AuTe2I in Pmma, (001) plane strained biaxially by -3%, remaining dimensions unchanged / PBE / theoretical bandgap: 0.00 eV
Ga4P3As in Pm / r2SCAN / theoretical bandgap: 1.49 eV; vs measured: GaP0.75As0.25 (alloy, F-43m): band gap 2.12 eV (300 K, indirect, single-crystal epitaxial film, optical measurement)
Mn5FeSn2 in Amm2, -1.2% biaxial strain in the (010) plane / PBE / theoretical bandgap: 0.00 eV
lead hafnium titanium oxide Pb3HfTi2O9 in Cm / PBE0 / theoretical bandgap: 4.11 eV
InGaTe2 in I222, -1% biaxial strain in the (010) plane / HSE06@PBE (remark: doubtful: the k-points may have missed a band edge, or a crossing of bands) / theoretical bandgap: 0.46 eV
ordered AlP0.25As0.75 in Pmm2 / r2SCANh / theoretical bandgap: 2.13 eV
Heusler Ru2MnSn / PBEsol (remark: not the ground state) / theoretical bandgap: 0.00 eV
ordered Hf0.5Zr0.5O2 in Cmmm, under biaxial strain of +1% in the (001) plane / GW (G₀W₀@PBE) / theoretical bandgap: 5.07 eV
Ga7PAs6 in R3m / PBE+D3(BJ) / theoretical bandgap: 0.41 eV
strontium magnesium phosphide SrMg2P2 in P-3m1 / PBEsol / theoretical bandgap: 1.37 eV
magnesium hexafluorozirconate (MgZrF6) in Fm-3m, at a pressure of 10 GPa / HSE06@PBE / theoretical bandgap: 9.85 eV
scandium gallium oxide ScGaO3 in C2/m / optB88-vdW / theoretical bandgap: 3.98 eV